Simulation summary

Compound, Symmetry, Case, Functional, ΔE_f [eV]
Cs2NaScH6, "Fm-3m, cubic", "neutral V(H), pure-element reservoirs, 40-atom supercell", r2SCAN, 1.29